Computed values

Crystal & Space group & Functional & Calculated widest gap near the Fermi level [eV] & Calculated gap between filled and empty levels [eV] \\
\hline
tetragonal germanium & P43212, no. 96 & r²SCAN+rVV10 & 0.749 & 0.749 \\